Calculated properties

crystal; space group; method; result
monoclinic Ag3 Br2 Cl6 Sb1; C2/m; r²SCAN+rVV10; energy separation between the two highest valence bands 0.06 eV
rhombohedral zirconium monoarsenide; R3m; DFT (r2SCAN); DOS(EF) 0.24 per eV per atom
monoclinic Au1 In5 Te8; C2; r²SCAN+rVV10; E_f -0.38 eV/atom
triclinic C6H5Cl3KNO5Ru; P-1; r²SCAN + SOC; "VB spin splitting 0.00 meV; valence-band spin-splitting coefficient α 0.00 eV Å; conduction-band spin splitting Δc 0.00 meV; coefficient α of the linear-in-k spin splitting in the conduction band 0.00 eV Å"